Q: What does PBEsol+D3 give for ordered ZnSnAs₁.₅Sb₀.₅ in P1?
A: The theoretical VBM–CBM gap is 0.00 eV.

Task: estimate the HSE06 result for a (100)-oriented film of ScNi₂B₂C (about 8 Å thick, orientation given in the ordered crystal's axes, with palladium in place of the outermost nickel).
Answer: theoretical VBM–CBM gap 0.00 eV

Q: What does HSE06 give for the (001) surface of WTiO4 in P21 (10.1 Å film)?
A: The theoretical VBM–CBM gap is 0.79 eV.

Task: estimate the SevenNet-l3i5 (machine-learned potential) result for SrPbCuO₂F₂ in Cmcm.
Answer: mean atomic volume 15.2 Å³/atom

Q: What does vdW-DF give for the (001) surface of LaPd2Au in Pmma (20.5 Å film)?
A: The electronic density of states near the Fermi level (within about 0.2 eV) is 0.377 states/eV per atom.

Task: estimate the PBEsol result for the (11-20) surface plane of TaCrAlC in P-6m2 (7.4 Å thick film) (remark: doubtful).
Answer: work function 3.87 eV

Task: estimate the HSE06 result for the (110) surface plane of Mg₄Ag₅Sn in P4/mmm (9.6 Å thick film).
Answer: theoretical VBM–CBM gap 0.00 eV

Task: estimate the HSE12 result for alpha-cristobalite BeF₂.
Answer: theoretical VBM–CBM gap 10.98 eV